Q: What does r²SCAN give for tetragonal Pt4GaSb in P4/mmm?
A: The width of hyperbolic range is 0.00 eV and the mean interband ε2 from 800 to 2500 nm is 20.

Task: estimate the r²SCAN result for tetragonal Ca4PdPt3 in P4/mmm.
Answer: width of hyperbolic range 0.00 eV and mean interband ε2 from 800 to 2500 nm 50

Task: estimate the r²SCAN result for tetragonal SrCu2GaSe4 in I-42m.
Answer: width of hyperbolic range 0.00 eV and mean interband ε2 from 800 to 2500 nm 4.5

Task: estimate the r²SCAN result for Y2Rh2Ga in C2/c.
Answer: width of hyperbolic range 0.00 eV and mean interband ε2 from 800 to 2500 nm 41

Q: What does r²SCAN give for orthorhombic MgPt2Al5 in Immm?
A: The width of hyperbolic range is 0.00 eV and the mean interband ε2 from 800 to 2500 nm is 35.

Q: What does r²SCAN give for tetragonal SrMg9Al2 in I41/amd?
A: The width of hyperbolic range is 0.00 eV and the mean interband ε2 from 800 to 2500 nm is 69.

Q: What does r²SCAN give for monoclinic Au7Sn2Ge2 in C2/m?
A: The width of hyperbolic range is 0.00 eV and the mean interband ε2 from 800 to 2500 nm is 69.

Task: estimate the r²SCAN result for monoclinic Ca2MgScS4 in P2/m.
Answer: width of hyperbolic range 0.21 eV and mean interband ε2 from 800 to 2500 nm 0.59

Task: estimate the r²SCAN result for monoclinic In4Sn in C2/m.
Answer: width of hyperbolic range 0.00 eV and mean interband ε2 from 800 to 2500 nm 65

Task: estimate the r²SCAN result for hexagonal Zn3Ga3Sn in P63/mmc.
Answer: width of hyperbolic range 0.00 eV and mean interband ε2 from 800 to 2500 nm 96

Task: estimate the r²SCAN result for Sr3Mg7Ag2 in R-3m.
Answer: width of hyperbolic range 0.00 eV and mean interband ε2 from 800 to 2500 nm 36

Task: estimate the r²SCAN result for tetragonal BaAuAlSn2 in I4mm.
Answer: width of hyperbolic range 0.00 eV and mean interband ε2 from 800 to 2500 nm 24